Calculations on BaO6SnTi2 (space group Amm2) with DFT-PBE yield a calculated electronic band gap of 2.22 eV.
With DFT-PBE, we obtain for Ag4CuInSn2 (space group Pm) an enthalpy of formation of 0.04 eV/atom.